[transition-state theory with Eckart tunneling on r2SCAN-D4//ωB97X-D3(BJ) (ωB97X-V for some structures)] gas-phase ligand-exchange reaction W(CH3)6 + BH3 → WH(CH3)5 + BH2CH3 (remark: not checked against measurements; overstated, as the saddle lies below the reactants): log₁₀[k_∞(100 °C)/(cm³ molec⁻¹ s⁻¹)] = -12.6, log₁₀[k_∞(200 °C)/(cm³ molec⁻¹ s⁻¹)] = -12.7, log₁₀[k_∞(300 °C)/(cm³ molec⁻¹ s⁻¹)] = -12.7, log₁₀[k_∞(400 °C)/(cm³ molec⁻¹ s⁻¹)] = -12.7
[transition-state theory with Eckart tunneling on PW6B95-D3(BJ)//ωB97X-D3(BJ)] gas-phase formation of TaBrI4 and HI from TaI5 and HBr by protonolysis (remark: the same calculation in ωB97M-V missed its lab check on rates): log₁₀[k_∞(100 °C)/(cm³ molec⁻¹ s⁻¹)] = -14.3, log₁₀[k_∞(200 °C)/(cm³ molec⁻¹ s⁻¹)] = -14.1, log₁₀[k_∞(300 °C)/(cm³ molec⁻¹ s⁻¹)] = -13.9, log₁₀[k_∞(400 °C)/(cm³ molec⁻¹ s⁻¹)] = -13.8
[transition-state theory with Eckart tunneling on PBE0-D3(BJ)//ωB97X-D3(BJ)] gas-phase ligand-exchange reaction AlH2(CH3) + SiH4 → AlH3 + SiH3CH3 (remark: not checked against measurements): log₁₀[k_∞(100 °C)/(cm³ molec⁻¹ s⁻¹)] = -24.9, log₁₀[k_∞(200 °C)/(cm³ molec⁻¹ s⁻¹)] = -22.5, log₁₀[k_∞(300 °C)/(cm³ molec⁻¹ s⁻¹)] = -20.9, log₁₀[k_∞(400 °C)/(cm³ molec⁻¹ s⁻¹)] = -19.7
[transition-state theory with Eckart tunneling on PW6B95-D3(BJ)//ωB97X-D3(BJ)] the gas-phase ligand exchange PtCl2(CO)2 + Al(C2H5)3 → Pt(C2H5)Cl(CO)2 + Al(C2H5)2Cl (remark: not checked against measurements; overstated, as the saddle lies below the reactants): log₁₀[k_∞(100 °C)/(cm³ molec⁻¹ s⁻¹)] = -15.3, log₁₀[k_∞(200 °C)/(cm³ molec⁻¹ s⁻¹)] = -15.5, log₁₀[k_∞(300 °C)/(cm³ molec⁻¹ s⁻¹)] = -15.6, log₁₀[k_∞(400 °C)/(cm³ molec⁻¹ s⁻¹)] = -15.6
[transition-state theory with Eckart tunneling on r2SCAN-D4//ωB97X-D3(BJ)] the gas-phase ligand exchange AlH(CH3)2 + SiH(CH3)3 → AlH2(CH3) + Si(CH3)4 (remark: not checked against measurements): log₁₀[k_∞(100 °C)/(cm³ molec⁻¹ s⁻¹)] = -26.6, log₁₀[k_∞(200 °C)/(cm³ molec⁻¹ s⁻¹)] = -24.2, log₁₀[k_∞(300 °C)/(cm³ molec⁻¹ s⁻¹)] = -22.6, log₁₀[k_∞(400 °C)/(cm³ molec⁻¹ s⁻¹)] = -21.4
[transition-state theory with Eckart tunneling on r2SCAN-D4//ωB97X-D3(BJ)] gas-phase oxidative addition MoHCp(CO)2 + CH3CH2I → MoH(C2H5)CpI(CO)2 (remark: the same calculation in ωB97M-V missed its lab check on rates; may be far slower at low pressure; backside and radical paths weren't searched): log₁₀[k_∞(100 °C)/(cm³ molec⁻¹ s⁻¹)] = -17.0, log₁₀[k_∞(200 °C)/(cm³ molec⁻¹ s⁻¹)] = -16.7, log₁₀[k_∞(300 °C)/(cm³ molec⁻¹ s⁻¹)] = -16.5, log₁₀[k_∞(400 °C)/(cm³ molec⁻¹ s⁻¹)] = -16.3
[transition-state theory with Eckart tunneling on PBE0-D3(BJ)//ωB97X-D3(BJ)] addition reaction OsO4 + H2S → OsO3(OH)(SH) in the gas phase (remark: not checked against measurements; may be far slower at low pressure): log₁₀[k_∞(100 °C)/(cm³ molec⁻¹ s⁻¹)] = -26.7, log₁₀[k_∞(200 °C)/(cm³ molec⁻¹ s⁻¹)] = -23.9, log₁₀[k_∞(300 °C)/(cm³ molec⁻¹ s⁻¹)] = -21.9, log₁₀[k_∞(400 °C)/(cm³ molec⁻¹ s⁻¹)] = -20.5
[transition-state theory with Eckart tunneling on PW6B95-D3(BJ)//ωB97X-D3(BJ)] the gas-phase protolysis Ta((CH3)3CN)(N(CH3)2)3 + (CH3)2NNH2 → Ta(CH3N(CH3)NH)((CH3)3CN)(N(CH3)2)2 + HN(CH3)2 (remark: the same calculation in ωB97M-V missed its lab check on rates): log₁₀[k_∞(100 °C)/(cm³ molec⁻¹ s⁻¹)] = -19.7, log₁₀[k_∞(200 °C)/(cm³ molec⁻¹ s⁻¹)] = -19.1, log₁₀[k_∞(300 °C)/(cm³ molec⁻¹ s⁻¹)] = -18.7, log₁₀[k_∞(400 °C)/(cm³ molec⁻¹ s⁻¹)] = -18.3
[transition-state theory with Eckart tunneling on ωB97M-V//ωB97X-D3(BJ)] gas-phase formation of BBr2NHC(CH3)3 and HBr from BBr3 and (CH3)3CNH2 by protonolysis (remark: this method missed its lab check on rates; overstated, as the saddle lies below the reactants): log₁₀[k_∞(100 °C)/(cm³ molec⁻¹ s⁻¹)] = -13.1, log₁₀[k_∞(200 °C)/(cm³ molec⁻¹ s⁻¹)] = -13.6, log₁₀[k_∞(300 °C)/(cm³ molec⁻¹ s⁻¹)] = -13.9, log₁₀[k_∞(400 °C)/(cm³ molec⁻¹ s⁻¹)] = -14.1
[transition-state theory with Eckart tunneling on r2SCAN-D4//ωB97X-D3(BJ)] gas-phase ligand exchange SiH3N(CH3)2 + SiH(CH3)3 → SiH4 + Si(CH3)3(N(CH3)2) (remark: not checked against measurements): log₁₀[k_∞(100 °C)/(cm³ molec⁻¹ s⁻¹)] = -31.7, log₁₀[k_∞(200 °C)/(cm³ molec⁻¹ s⁻¹)] = -28.4, log₁₀[k_∞(300 °C)/(cm³ molec⁻¹ s⁻¹)] = -26.2, log₁₀[k_∞(400 °C)/(cm³ molec⁻¹ s⁻¹)] = -24.6
[transition-state theory with Eckart tunneling on PW6B95-D3(BJ)//ωB97X-D3(BJ)] abstraction reaction BCl3 + GeH3 → BCl2 + GeH3Cl in the gas phase: log₁₀[k_∞(100 °C)/(cm³ molec⁻¹ s⁻¹)] = -25.4, log₁₀[k_∞(200 °C)/(cm³ molec⁻¹ s⁻¹)] = -22.8, log₁₀[k_∞(300 °C)/(cm³ molec⁻¹ s⁻¹)] = -21.1, log₁₀[k_∞(400 °C)/(cm³ molec⁻¹ s⁻¹)] = -19.9
[transition-state theory with Eckart tunneling on PBE0-D3(BJ)//ωB97X-D3(BJ)] the gas-phase protolysis Ru(C2H5)Cp(CO)2 + H2O2 → Ru(OOH)Cp(CO)2 + C2H6 (remark: the same calculation in ωB97M-V missed its lab check on rates): log₁₀[k_∞(100 °C)/(cm³ molec⁻¹ s⁻¹)] = -35.5, log₁₀[k_∞(200 °C)/(cm³ molec⁻¹ s⁻¹)] = -31.1, log₁₀[k_∞(300 °C)/(cm³ molec⁻¹ s⁻¹)] = -28.1, log₁₀[k_∞(400 °C)/(cm³ molec⁻¹ s⁻¹)] = -26.0
[transition-state theory with Eckart tunneling on PBE0-D3(BJ)//ωB97X-D3(BJ)] gas-phase reaction of the precursor Rh(C2H4)(acac) with the co-reactant H2S, giving RhH(C2H4)(acac)(SH) by oxidative addition, acac: acetylacetonate (remark: the same calculation in ωB97M-V missed its lab check on rates; in ωB97M-V at 300 °C it's limited by collisions, so only an upper bound; overstated, as the saddle lies below the reactants; may be far slower at low pressure): log₁₀[k_∞(100 °C)/(cm³ molec⁻¹ s⁻¹)] = -9.4, log₁₀[k_∞(200 °C)/(cm³ molec⁻¹ s⁻¹)] = -9.3, log₁₀[k_∞(300 °C)/(cm³ molec⁻¹ s⁻¹)] = -9.3, log₁₀[k_∞(400 °C)/(cm³ molec⁻¹ s⁻¹)] = -9.3
[transition-state theory with Eckart tunneling on PW6B95-D3(BJ)//ωB97X-D3(BJ)] gas-phase ligand exchange Mo((CH3)3CN)2Cl2 + Si2H6 → MoH((CH3)3CN)2Cl + SiH3SiH2Cl (remark: not checked against measurements): log₁₀[k_∞(100 °C)/(cm³ molec⁻¹ s⁻¹)] = -26.0, log₁₀[k_∞(200 °C)/(cm³ molec⁻¹ s⁻¹)] = -23.7, log₁₀[k_∞(300 °C)/(cm³ molec⁻¹ s⁻¹)] = -22.2, log₁₀[k_∞(400 °C)/(cm³ molec⁻¹ s⁻¹)] = -21.2
[transition-state theory with Eckart tunneling on r2SCAN-D4//ωB97X-D3(BJ)] reaction of IrCl(CO)3 with SiHCl3 to form Ir(SiCl3)(CO)3 and HCl in the gas phase (remark: not checked against measurements): log₁₀[k_∞(100 °C)/(cm³ molec⁻¹ s⁻¹)] = -21.5, log₁₀[k_∞(200 °C)/(cm³ molec⁻¹ s⁻¹)] = -20.3, log₁₀[k_∞(300 °C)/(cm³ molec⁻¹ s⁻¹)] = -19.5, log₁₀[k_∞(400 °C)/(cm³ molec⁻¹ s⁻¹)] = -18.9
[transition-state theory with Eckart tunneling on PBE0-D3(BJ)//ωB97X-D3(BJ)] gas-phase abstraction reaction Rh(C5H4C2H5)(CO)2 + CH3 → Rh(cyclo[C(CHCH3)CHCHCHCH])(CO)2 + CH4 (remark: not checked against measurements): log₁₀[k_∞(100 °C)/(cm³ molec⁻¹ s⁻¹)] = -15.8, log₁₀[k_∞(200 °C)/(cm³ molec⁻¹ s⁻¹)] = -15.3, log₁₀[k_∞(300 °C)/(cm³ molec⁻¹ s⁻¹)] = -15.0, log₁₀[k_∞(400 °C)/(cm³ molec⁻¹ s⁻¹)] = -14.6
[transition-state theory with Eckart tunneling on ωB97M-V//ωB97X-D3(BJ)] gas-phase ligand-exchange reaction WBr5 + BCl3 → WBr4Cl + BBrCl2 (remark: not checked against measurements; strong spin-orbit coupling is left out): log₁₀[k_∞(100 °C)/(cm³ molec⁻¹ s⁻¹)] = -18.1, log₁₀[k_∞(200 °C)/(cm³ molec⁻¹ s⁻¹)] = -17.5, log₁₀[k_∞(300 °C)/(cm³ molec⁻¹ s⁻¹)] = -17.2, log₁₀[k_∞(400 °C)/(cm³ molec⁻¹ s⁻¹)] = -16.9
[transition-state theory with Eckart tunneling on PW6B95-D3(BJ)//ωB97X-D3(BJ)] the gas-phase protolysis Rh(EtCp)(CO)2 + HCOOH → Rh(HCOO)(CO)2 + EtCpH, EtCpH: 1-ethylcyclopentadiene (remark: the same calculation in ωB97M-V missed its lab check on rates; part of the path wasn't followed, so the barrier may be higher): log₁₀[k_∞(100 °C)/(cm³ molec⁻¹ s⁻¹)] = -28.6, log₁₀[k_∞(200 °C)/(cm³ molec⁻¹ s⁻¹)] = -25.8, log₁₀[k_∞(300 °C)/(cm³ molec⁻¹ s⁻¹)] = -24.0, log₁₀[k_∞(400 °C)/(cm³ molec⁻¹ s⁻¹)] = -22.6
[transition-state theory with Eckart tunneling on PBE0-D3(BJ)//ωB97X-D3(BJ)] the gas-phase ligand exchange SiHCl3 + BBr3 → SiHBrCl2 + BBr2Cl (remark: not checked against measurements): log₁₀[k_∞(100 °C)/(cm³ molec⁻¹ s⁻¹)] = -30.5, log₁₀[k_∞(200 °C)/(cm³ molec⁻¹ s⁻¹)] = -27.2, log₁₀[k_∞(300 °C)/(cm³ molec⁻¹ s⁻¹)] = -25.1, log₁₀[k_∞(400 °C)/(cm³ molec⁻¹ s⁻¹)] = -23.5
[transition-state theory with Eckart tunneling on CCSD(T)//ωB97X-D3(BJ)] gas-phase formation of Sn(CH3)(NH2)3 and CH4 from Sn(CH3)2(NH2)2 and NH3 by protonolysis (remark: the same calculation in ωB97M-V missed its lab check on rates; its basis overbinds saddles with such heavy atoms, so the barrier is probably too low): log₁₀[k_∞(100 °C)/(cm³ molec⁻¹ s⁻¹)] = -35.6, log₁₀[k_∞(200 °C)/(cm³ molec⁻¹ s⁻¹)] = -31.1, log₁₀[k_∞(300 °C)/(cm³ molec⁻¹ s⁻¹)] = -28.0, log₁₀[k_∞(400 °C)/(cm³ molec⁻¹ s⁻¹)] = -25.7
[transition-state theory with Eckart tunneling on ωB97M-V//ωB97X-D3(BJ)] gas-phase ligand-exchange reaction TaH(CH3)2Cl2 + AlH3 → TaH2(CH3)Cl2 + AlH2(CH3) (remark: not checked against measurements; overstated, as the saddle lies below the reactants): log₁₀[k_∞(100 °C)/(cm³ molec⁻¹ s⁻¹)] = -9.8, log₁₀[k_∞(200 °C)/(cm³ molec⁻¹ s⁻¹)] = -10.5, log₁₀[k_∞(300 °C)/(cm³ molec⁻¹ s⁻¹)] = -11.1, log₁₀[k_∞(400 °C)/(cm³ molec⁻¹ s⁻¹)] = -11.5
[transition-state theory with Eckart tunneling on PBE0-D3(BJ)//ωB97X-D3(BJ)] gas-phase protolysis Ru(C2H5)Cp(CO)2 + CH3OH → Ru(CH3O)Cp(CO)2 + C2H6 (remark: the same calculation in ωB97M-V missed its lab check on rates; part of the path wasn't followed, so the barrier may be higher): log₁₀[k_∞(100 °C)/(cm³ molec⁻¹ s⁻¹)] = -35.1, log₁₀[k_∞(200 °C)/(cm³ molec⁻¹ s⁻¹)] = -31.0, log₁₀[k_∞(300 °C)/(cm³ molec⁻¹ s⁻¹)] = -28.3, log₁₀[k_∞(400 °C)/(cm³ molec⁻¹ s⁻¹)] = -26.3
[transition-state theory with Eckart tunneling on CCSD(T)//ωB97X-D3(BJ)] abstraction reaction Zn(CH3)2 + Cl → Zn(CH2)(CH3) + HCl in the gas phase (remark: this method's rates of abstraction were about tenfold off measurements; overstated, as the saddle lies below the reactants; the pair may be trapped as a complex; its basis overbinds saddles with such heavy atoms, so the barrier is probably too low): log₁₀[k_∞(100 °C)/(cm³ molec⁻¹ s⁻¹)] = -9.6, log₁₀[k_∞(200 °C)/(cm³ molec⁻¹ s⁻¹)] = -9.8, log₁₀[k_∞(300 °C)/(cm³ molec⁻¹ s⁻¹)] = -9.9, log₁₀[k_∞(400 °C)/(cm³ molec⁻¹ s⁻¹)] = -9.9
[transition-state theory with Eckart tunneling on PBE0-D3(BJ)//ωB97X-D3(BJ)] Nb(CH3)3Cl2 + SiH3N(CH3)2 → Nb(N(CH3)2)(CH3)3Cl + SiH3Cl (ligand exchange, gas phase) (remark: not checked against measurements): log₁₀[k_∞(100 °C)/(cm³ molec⁻¹ s⁻¹)] = -25.7, log₁₀[k_∞(200 °C)/(cm³ molec⁻¹ s⁻¹)] = -23.7, log₁₀[k_∞(300 °C)/(cm³ molec⁻¹ s⁻¹)] = -22.4, log₁₀[k_∞(400 °C)/(cm³ molec⁻¹ s⁻¹)] = -21.4